Computed values

a free-standing (011) film of 8 cation layers cut from monoclinic (P21/c) Hf0.5Zr0.5O2, Hf and Zr in alternate planes, with 1 × (O added as a peroxide) on each face per 38 Å² cell by r2SCAN+rVV10 (remark: not checked against measurements) => surface stress along the cell's 5.11 Å edge (positive if tensile) -1.18 N/m, surface stress perpendicular to the cell's 5.11 Å edge (positive if tensile) 2.15 N/m, magnitude of the shear surface stress along the cell's 5.11 Å edge 0.69 N/m